Simulation summary

At the GGA-PBEsol level, the (001) surface of B20 manganese monosilicide (P213, #198) (4.5 Å film) shows an electronic density of states near the Fermi level (within about 0.2 eV) of 0.636 states/eV per atom, an electron spin polarization in an energy window around EF of -22.93 % and a highest spin magnetic moment among all atomic sites of 2.617 μB.